Simulation summary

- Al3P2As (space group Imm2): HSE06@PBE theoretical minimum direct energy gap 2.278 eV
- La2YLuO6 (space group Pm): B3LYP theoretical minimum direct energy gap 5.763 eV
- orthorhombic ordered InP0.8As0.2 (space group Imm2): LAK theoretical minimum direct energy gap 1.111 eV
- alpha-quartz GeO2 (space group P3221), +1.5% biaxial strain in the (11-20) plane, other dimensions held: PBE0@PBE theoretical minimum direct energy gap 5.838 eV [experiment: unstrained GeO2 (hexagonal, quartz type, P3121): band gap = 6.6 eV]
- orthorhombic PbHg4S5 (space group Imm2), +2% biaxial strain in the (100) plane: HSE06@PBE theoretical minimum direct energy gap 1.448 eV
- tetragonal PbCdS2 (space group I4/mcm): revPBE theoretical minimum direct energy gap 0.202 eV
- Zn4SSe3 (space group Cm): DFT (PBE) theoretical minimum direct energy gap 1.503 eV
- orthorhombic W2MoO9 (space group Cmmm): HSE06@PBE theoretical minimum direct energy gap 2.578 eV